Computed values

| Crystal | Space group | Functional | Specific heat c$_v$ at 298 K [J/(g K)] |
|---|---|---|---|
| LiMgAlF6 | P321 | r²SCAN | 1.01 |
| monoclinic CaW$_2$O$_6$ | C2/m | r2SCAN+U | 0.335 |
| monoclinic Li$_2$MgSiO$_4$ (lithium magnesium orthosilicate) | P2$_1$/c | r²SCAN | 1.01 |
| rhombohedral MgCr$_2$SnSe$_6$ | R3 | r²SCAN | 0.326 |
| ScNbCo2Bi2 | Pmn21 | r²SCAN | 0.208 |
| NZP-type CaHf$_4$(PO$_4$)$_6$ | - | r²SCAN | 0.433 |
| rhombohedral Ni$_3$TeO$_6$ (trinickel tellurate) | R3 | r2SCAN+U | 0.468 |
| RbCr3S5 | C2/m | r²SCAN | 0.498 |
| monoclinic LaAgMgTe$_3$ | P2$_1$/m | r2SCAN+rVV10 | 0.223 |
| brannerite-type magnesium metavanadate | C2/m | r²SCAN | 0.723 |
| rocksaline MgMoN$_2$ | - | r²SCAN | 0.453 |
| orthorhombic MgGaF$_5$ | P2$_1$2$_1$2$_1$ | r²SCAN | 0.747 |
| RhSbSe | P213 | r²SCAN | 0.231 |
| Ag2BeSiSe4 | I-4 | r²SCAN | 0.317 |
| orthorhombic ordered Ba$_{0.75}$Ca$_{0.25}$S | Cmmm | r2SCAN+rVV10 | 0.328 |
| Gd2Ti4O11 | C2/c | r²SCAN | 0.466 |
| tetragonal Li$_2$EuGeS$_4$ | I$\bar{4}$2m | r²SCAN | 0.481 |
| tetragonal BaSr$_2$CrO$_5$ | I4/mcm | r2SCAN+U | 0.424 |
| matlockite-type BaIF | P4/nmm | r2SCAN+rVV10 | 0.254 |
| rhombohedral BaCO$_3$ (barium carbonate) | R3m | r²SCAN | 0.419 |
| monoclinic CHKN$_4$O | P2$_1$/c | r2SCAN+rVV10 | 0.816 |
| trigonal InGeAsS | P3m1 | r2SCAN+rVV10 | 0.314 |
| MgHgSi2As4 | I-4 | r²SCAN | 0.309 |
| cubic AgAlCr$_4$S$_8$ | F$\bar{4}$3m | r²SCAN | 0.508 |
| monoclinic Mn$_2$Pd$_3$O$_8$ | C2/m | r2SCAN+U | 0.438 |
| Bi2(SO4)(TeO3)2 | C2/c | r²SCAN | 0.323 |
| MgGaAlTe4 | I-4 | r2SCAN+rVV10 | 0.260 |
| monoclinic AgHfSi$_2$O$_7$ | C2 | r²SCAN | 0.416 |
| La3ZnAlS7 | P63, No. 173 | r²SCAN | 0.371 |
| BaGaPO | P3m1 | r²SCAN | 0.348 |
| Ba2SrCaS4 | P2/m | r2SCAN+rVV10 | 0.357 |
| tetragonal BaSrCu$_2$Se$_2$F$_2$ | P4mm | r²SCAN | 0.346 |